Simulation summary

r²SCAN+rVV10 predicts that polar orthorhombic (Pca21) ZrO2 with Mg on 3.12% of the cation sites and W on 3.12% of the cation sites (stress-free, one quasi-random Zr30MgWO64 cell, uniform polarization reversal with oxygen crossing the cation planes, through Pbcm) has an average volume per cation in the transition-state structure of 32.92 Å³ and a calculated E_gap (at the transition state) of 2.79 eV.
transition-state theory on HSE06-D3(BJ)//r²SCAN+rVV10 gives the reaction N2H4(g) → N2H3* + H* (dissociative adsorption; N2H3 goes to the In rest atom and H to the In adatom) at an adatom and the nearest rest atom (bare In and bare In) on clean InN(0001)-2×2 with In adatoms (1.30 nm² cell) (remark: r2SCAN+rVV10 missed its lab check on barriers; its electronic state is in doubt) a log10 r (r in s⁻¹ per free site), from the gas phase at 1 Torr and 550 °C of 3.3 and a log10 r (r in s⁻¹ per free site), from the gas phase at 1 Torr and 700 °C of 3.1.